{"formula": "wurtzite AlN", "sg": "P63mc", "case": "Ca on Al's site next to Ge on Al's site, charge +1, spin 1/2, about C1 symmetry, nucleus: Al with 4 N at 1.86 to 1.94 Å, 1.94 Å from the atom with the most spin", "xc": "DD-PBE0 on HSE06 geometries", "quadrupole coupling eQVzz/h of ²⁷Al [MHz]": 9.53, "net spin on the atom (in its Voronoi cell) [electrons]": -0.001}